{"compound": "Be2PN3", "space_group": "Cmc21", "method": "r²SCAN", "crystal density [g cm⁻³]": 3.23, "decomposition energy ΔEd (compound minus competing phases) [meV per atom]": -164, "cohesive energy Ec [eV/atom]": 5.39}
{"compound": "CuScTiSe2S2", "space_group": "P4122", "method": "r²SCAN", "crystal density [g cm⁻³]": 4.42, "decomposition energy ΔEd (compound minus competing phases) [meV per atom]": 3, "cohesive energy Ec [eV/atom]": 4.78}
{"compound": "ZrAsP", "space_group": "Pnma", "method": "r²SCAN", "crystal density [g cm⁻³]": 6.09, "decomposition energy ΔEd (compound minus competing phases) [meV per atom]": 14, "cohesive energy Ec [eV/atom]": 5.01, "DOS at the Fermi level [per eV per atom]": 0.15}
{"compound": "Nb₄Hf₅C₆", "space_group": "C2/m", "method": "r²SCAN", "crystal density [g cm⁻³]": 10.67, "decomposition energy ΔEd (compound minus competing phases) [meV per atom]": 33, "cohesive energy Ec [eV/atom]": 7.70, "DOS at the Fermi level [per eV per atom]": 0.25}
{"compound": "copper aluminate spinel", "method": "r²SCAN", "crystal density [g cm⁻³]": 4.57, "decomposition energy ΔEd (compound minus competing phases) [meV per atom]": 73, "cohesive energy Ec [eV/atom]": 5.72, "experimental value": "density = 4.625 g/cm³ (spinel, X-ray density)"}
{"compound": "In₂KCsF₆", "space_group": "Cm", "method": "r2SCAN+rVV10", "crystal density [g cm⁻³]": 4.44, "decomposition energy ΔEd (compound minus competing phases) [meV per atom]": 54, "cohesive energy Ec [eV/atom]": 4.00}
{"compound": "Ca₂SbN₃", "space_group": "C2/m", "method": "r2SCAN+rVV10", "crystal density [g cm⁻³]": 5.09, "decomposition energy ΔEd (compound minus competing phases) [meV per atom]": 20, "cohesive energy Ec [eV/atom]": 4.34}
{"compound": "Cr2Ta2S7", "space_group": "P3", "method": "r²SCAN", "crystal density [g cm⁻³]": 5.48, "decomposition energy ΔEd (compound minus competing phases) [meV per atom]": 80, "cohesive energy Ec [eV/atom]": 5.02, "DOS at the Fermi level [per eV per atom]": 0.18}